Simulation summary

crystal	space group	system	functional	average distance from each atom to its closest neighbor [Å]	distance between the top and bottom atomic planes of the slab [Å]	shortest interatomic distance [Å]
In$_{4}$GaAs$_{2}$Sb$_{3}$ (100) surface	I$\bar{4}$m2	thickness t = 8.9 Å	r2SCAN	2.678	7.793	2.443